First-principles data

We ran mBEEF on Sr2Sn4Te5S [C2/m] and found that its calculated smallest direct gap is 0.755 eV.